First-principles data

AM05 gives SnCdNaK (space group F-43m) an average DOS within approximately ±0.2 eV of the Fermi level of 0.143 states/eV per atom.

WC predicts that NiV3Hf2 (space group R-3m) has an average DOS within approximately ±0.2 eV of the Fermi level of 0.970 states/eV per atom.

DFT-r2SCAN predicts that AlCuTa (space group Imma) has an average DOS within approximately ±0.2 eV of the Fermi level of 0.484 states/eV per atom, a direction-averaged ωp of 3.744 eV and a directionally averaged resistivity–mean free path product of 15.42 10⁻¹⁶ Ω m².

optB88-vdW gives HgPt4Cd3 (space group I4/mmm) an average DOS within approximately ±0.2 eV of the Fermi level of 0.261 states/eV per atom.